We ran rev-vdW-DF2 on Si substituting for Rh in Rh in Fm-3m (1 in 27) and found that its near-Fermi-level density of states (DOS, window half-width ≈ 0.4 eV) is 1.322 states/eV per atom.
We ran DFT-r2SCAN on a V_F^0 center in rhombohedral F3SeSr3 in R-3, rhombohedral (28-atom supercell) and found that its net spin magnetic moment per cell is 1 μB and its largest local magnetic moment (spin contribution) is 0.021 μB.
When a Nb_V^0 center in tetragonal Nb3Ta4V in P4/mmm, tetragonal (32-atom supercell) is calculated with DFT-r2SCAN, the near-Fermi-level density of states (DOS, window half-width ≈ 0.4 eV) is 1.357 states/eV per atom.
We ran DFT-PBEsol on a V_B^0 center (site 2 of 4) in trigonal B2GaP3 in P3m1, trigonal (vs. pure elements, 48 atoms/cell) and found that its formation enthalpy is 3.12 eV.